amorphous Al2O3 surface bearing 7.2 OH groups per nm², reaction O-H* + WF6 → O-WF5* + HF at a full inhibitor layer of aniline (bound by aniline + OH* → C6H6N* + H2O; 4.5 per nm²), less one molecule per cell,, surface cell area 1.11 nm², p = 10 Pa by transition-state theory on HSE06-D3(BJ)//r2SCAN+rVV10 (remark: not checked against measurements; from a constrained structure, not a true saddle; one patch of a glass that a learned potential made; other bonds change too; the slab has a lower form; the true top may be higher; with estimated vibrations) => log10 of the site-normalised net rate (s⁻¹) at 250 °C, parallel reactions not considered -12.9, log10 of the site-normalised net rate (s⁻¹) at 400 °C, parallel reactions not considered -10.2, log10 of the site-normalised net rate (s⁻¹) at 550 °C, parallel reactions not considered -8.4
zirconium (space group P6_3/mmc), interstitial ruthenium (Ru_i) diffusion by optB86b-vdW on r2SCAN geometries (remark: not checked against measurements) => formation energy of the highest transition state for Ru migration, referenced to bulk Ru 1.10 eV